Calculated properties

| Formula | Case | Functional | Remark | Result |
|---|---|---|---|---|
| thermal ALD of CoAl on Al/Co-terminated CoAl(110) from Co(EtCp)2, then Al(CH3)2Cl, then H2 | doses: 10 Pa for 2 s then 100 Pa for 10 s then 100 Pa for 10 s, with 5 s purges | a mean-field microkinetic model on RPBE//rev-vdW-DF2 (worse than guessing on published processes) | this model missed its lab check; the model has no sink for the precursor's carbon, so any that stays limits growth; no growth of CoAl, with solid C favoured; that may be false, as this functional puts deposition too far uphill | net Al deposition per ALD cycle at 400 °C 0.00 atoms/nm²; net Co deposition per ALD cycle at 400 °C 0.00 atoms/nm² |
| thermal ALD recipe for Al$_{3}$Sc with ScI$_{3}$ first, Al(N(CH$_{3}$)$_{2}$)3 second and H$_{2}$ third on (111)-oriented, Al/Sc-terminated Al$_{3}$Sc | doses: 10 Pa for 2 s then 100 Pa for 10 s then 100 Pa for 10 s, with 5 s purges | a mean-field microkinetic model on rev-vdW-DF2 (worse than guessing on published processes) | this model missed its lab check; saturation is unsure, as dense layers rebuild the surface; no growth of Al3Sc, with solid ScN favoured; that may be false, as this functional puts deposition too far uphill; growth may be false, as a reactant would probably just condense | net Al deposition per ALD cycle at 100 °C 0.00 atoms/nm²; net Sc deposition per ALD cycle at 100 °C 0.00 atoms/nm² |